Calculated properties

gaseous Fe(C2Me2)(CO)4, name: (2-butyne)tetracarbonyliron
functional: r²SCAN-D4//ωB97X-D3(BJ)
remark: not checked against measurements
anion VDE (anion is a weakly bound complex of fragments): 3.16 eV

gaseous Co(CF3)(CO)3, name: tricarbonyl(trifluoromethyl)cobalt
functional: r²SCAN-D4//ωB97X-D3(BJ)
remark: not checked against measurements
vertical photodetachment energy of the anion: 3.21 eV

gaseous CoCp(CO)(thf), name: carbonyl(cyclopentadienyl)(tetrahydrofuran)cobalt
functional: B2GP-PLYP-D3(BJ)//ωB97X-D3(BJ)
remark: not checked against measurements; spin-contaminated
anion VDE (anion is a weakly bound complex of fragments): 1.22 eV

gaseous ZrF4(NCMe), name: (acetonitrile)tetrafluorozirconium
functional: PBE0-D3(BJ)//ωB97X-D3(BJ)
remark: not checked against measurements
vertical detachment energy of the rearranged negative ion: 3.21 eV